Calculated properties

Q: What does PBEsol give for ScLuP2O8 (I-4m2, no. 119)?
A: The mh* (harmonic average over directions) is 2.742 m0, the shear modulus (VRH average) is 76.86 GPa, the VRH-averaged elastic modulus E is 198.8 GPa, the ω_max(Γ) of the simulation cell is 1075 cm^-1, the enthalpy of mixing ΔH_mix from the I41/amd end members LuPO4 and ScPO4 is 9.564 meV per atom and the VRH Poisson's ratio is 0.293.

Task: estimate the PBEsol result for HfSiC2 (P-4m2, no. 115) (-0.75% biaxial strain in the (001) plane).
Answer: elastic stiffness constant C44 12.87 GPa, E_strain 1.318 meV per atom, average of the two in-plane principal stresses (tension taken as positive) -2.110 GPa and VRH Poisson's ratio 0.412

Q: What does r²SCAN give for β-Sn (I41/amd, no. 141) (+1% biaxial strain in the (001) plane)?
A: The density of states N(E) averaged over approximately EF ± 0.2 eV is 0.452 states/eV per atom, the mean Fermi speed is 13.29 10⁵ m/s, the intraband plasma frequency ωp (isotropic average) is 9.021 eV, the ab-plane unscreened plasma frequency is 9.299 eV, the ωp ∥ c is 8.438 eV and the direction-averaged ρλ is 8.684 10⁻¹⁶ Ω m².

Task: estimate the PBEsol result for frankdicksonite (BaF2) (at 8 GPa).
Answer: a 5.929 angstrom, crystallographic density Dx 5.588 g/cc, mean nearest-neighbor separation 2.567 angstrom, min. Ba–1NN distance 2.567 angstrom, longest Ba–X distance (X = first-shell neighbor) 2.567 angstrom and volume change -9.568 %
Experiment gives BaF2 (Fm-3m) at ambient pressure a = 6.2 Å (298 K) and a density of 4.89 g/cm³ (printed as specific gravity).